Formula, Case, Theory, Remark, Result
near-interface V_O in a HfO2/SiO2/Si(001) heterostructure, "in amorphous HfO2, 0.1 Å away from interface 3, which is the second interface between SiO2 and HfO2, with 2 bonds to Hf and 1 to Si", HSE06 hybrid DFT, one site in one model; one charge is only metastable; this method missed its lab check, +1/0 CTL with respect to the VBM of Si -0.97 eV; depth of the (+1/0) transition level below the Si conduction band edge 2.10 eV; +1/0 CTL referenced to the VBM of amorphous HfO2 2.24 eV; trap level (+1/0) below E_C of a-HfO2 3.31 eV; +1/0 CTL referenced to the VBM of amorphous SiO2 2.88 eV; trap level (+1/0) below E_C of a-SiO2 4.59 eV
Ti interstitial near the SiO2/Si(001) interface (model 2), "1.0 Å into the Si from interface 1, bonded to 3 O + 1 Si at charge +2, bonded to 3 O + 1 Si at charge -1", HISS, one site in one model, +1/-1 CTL with respect to the VBM of Si 1.05 eV
V_O near the Al2O3/Si(001) interface, "2.3 Å inside the a-Al2O3 layer, measured from interface 2 at the lower Si (001) face, site with 3 Al neighbours", HSE06 hybrid DFT, one site in one model; includes a wider rearrangement of the stack; not converged with the cell's size; a lower structure may be missing; this method missed its lab check, +2/+1 CTL with respect to the VBM of Si 0.95 eV; depth of the (+2/+1) transition level below the Si conduction band edge 0.18 eV; +2/+1 CTL referenced to the VBM of amorphous Al2O3 4.19 eV; trap level (+2/+1) below E_C of a-Al2O3 1.25 eV
near-interfacial V_O (H added) in Si4O5N2/Si(001), 4.7 angstroms inside the Si4O5N2 (amorphous) from interface 1, r2SCAN meta-GGA, one site in one model; one charge is only metastable; its depth differs with its charge; the same calculation in HSE06 missed its lab check, 0/-1 CTL with respect to the VBM of Si 1.33 eV
P on Si's site with added H near the interface of Si3N4 on Si(001), 1.2 Å into the Si from interface 1, r2SCAN meta-GGA, one site in one model; one charge is only metastable; the same calculation in HSE06 missed its lab check, +2/0 CTL with respect to the VBM of Si -0.04 eV; +1/0 CTL with respect to the VBM of Si -0.24 eV
near-interfacial V_Si center in a Si2N2O-on-Si(001) stack, "depth 3.5 Å in Si (interface 2), site coordinated by 4 Si", TASK, one site in one model; a nearby site is lower; a lower state of another sort isn't counted; includes a wider rearrangement of the stack; its rebonding leaves an atom further out short of a bond; not converged with the cell's size; the same calculation in HSE06 missed its lab check, +1/0 CTL with respect to the VBM of Si 0.25 eV
interstitial H near the interface of HfO2 on Si(001), "0.2 Å into the Si from interface 1, the upper (001) face of Si against HfO2, bonded to 1 O at charge +1, bonded to 2 Hf at charge -1", TASK, one site in one model; one charge is only metastable; its depth differs with its charge; the same calculation in HSE06 missed its lab check, +1/-1 CTL with respect to the VBM of Si 1.16 eV
near-interface V_O in a Hf0.5Zr0.5O2/SiO2/Si(001) heterostructure, "0.1 Å into the amorphous SiO2 from interface 2, the first interface of SiO2 with Hf0.5Zr0.5O2", TASK, one site in one model; the same calculation in HSE06 missed its lab check, +2/+1 CTL with respect to the VBM of Si 0.87 eV